DFT results

orthorhombic CuMg2 (Fddd, No. 70), neutral Cu-on-Mg antisite defect (CuMg) (site 2 of 2), supercell size: 36 atoms, chemical potential limit: Cu-rich / PET-MAD-S 1.6 (machine-learned potential) / E_form: 0.33 eV
tetragonal Mg3Si2 (P4/mbm, No. 127), neutral Mg vacancy (VMg) (4-fold site), supercell size: 40 atoms, chemical potential limit: Si-rich / r2SCAN meta-GGA / E_form: 1.14 eV